Calculated properties

orthorhombic Ag<sub>3</sub>Sn(100) contact on hexagonal AlN(10-10) / r2SCAN+rVV10 with HSE06 band edges (remark: this method failed a lab check: a barrier's change between two metals on one substrate) / Schottky barrier to the conduction band 2.99 eV / Schottky barrier to the valence band 2.65 eV
Ta<sub>6</sub>LiC<sub>6</sub>F<sub>2</sub> (#115) / DFT-r2SCAN / average volume per atom 11.3 Å^3/atom
VAl<sub>2</sub>O<sub>4</sub> (#91) / DFT-HSE06 / calculated E<sub>g</sub> (direct) 3.20 eV
Mg2Zn2InNS4 (Pca21) / DFT-HSE06 / electron Fermi-surface complexity factor calculated with the HSE06 hybrid functional 1 / HSE06 electron effective mass along the lightest direction 0.26 m_0 / largest principal electron effective mass (HSE06) 1.35 m_0 / minimum vertical separation between the two lowest conduction bands near the CBM (HSE06) 1.74 eV / assured n-type complexity factor calculated with the HSE06 hybrid functional 1 / assured DOS mass m<sub>d</sub>* for electrons from HSE06 0.40 m_0
Pnma TiSi(001) on P63mc Ru7B3(0001) / r2SCAN+rVV10 / work of separation W<sub>sep</sub> 5.18 J/m^2 / smallest cross-interface atomic separation 2.29 Å / CPD -0.720 eV
tetragonal AlGaAs<sub>2</sub>(100) [zincblende (110)] grown on orthorhombic Al<sub>2</sub>TiO<sub>5</sub>(010) / r2SCAN+rVV10 / work of separation W<sub>sep</sub> 0.600 J/m^2 / smallest cross-interface atomic separation 1.83 Å / interfacial dipole shift 0.0117 eV
Fm-3m KBr(100) on Fm-3m SnTe(100) / r2SCAN+rVV10 / work of separation W<sub>sep</sub> 0.345 J/m^2 / smallest cross-interface atomic separation 3.50 Å / interfacial dipole shift -0.902 eV
cubic Li<sub>2</sub>Te(111)/cubic Mg<sub>2</sub>Sn(111) junction / r2SCAN+rVV10 with HSE06 band edges / E<sub>v</sub>(film) - E<sub>v</sub>(substrate) -2.62 eV / E<sub>c</sub>(film) - E<sub>c</sub>(substrate) 0.259 eV
P4/mmm TiAl(101) on R-3 CaSnO3(0001) / r2SCAN+rVV10 with HSE06 band edges (remark: this method failed a lab check: a barrier's change between two metals on one substrate) / Schottky barrier to the conduction band -0.402 eV / Schottky barrier to the valence band 5.21 eV
AlAs0.375Sb0.625/Hg0.4375Zn0.5625Se0.3125Te0.6875 on ZnTe(110) / HSE06+SOC / E<sub>v</sub>(first layer) - E<sub>v</sub>(second layer) 0.0441 eV / calculated band gap E<sub>g</sub> of the first layer 1.47 eV / calculated band gap E<sub>g</sub> of the second layer 0.711 eV
γ-Li<sub>3</sub>PO<sub>4</sub>(100) grown on 4H SiC(10-10) / r2SCAN+rVV10 / work of separation W<sub>sep</sub> 1.13 J/m^2 / smallest cross-interface atomic separation 1.81 Å / interfacial dipole shift -1.92 eV
hexagonal NbAu<sub>2</sub>(11-20) grown on cubic Mg<sub>3</sub>NF<sub>3</sub>(100) / r2SCAN+rVV10 / smallest cross-interface atomic separation 2.00 Å / interfacial dipole shift 1.98 eV